Formula, Functional, Density of states within about 0.4 eV of the Fermi level [states/eV per atom]
L12 PtPd₃, DFT (PBEsol), 1.618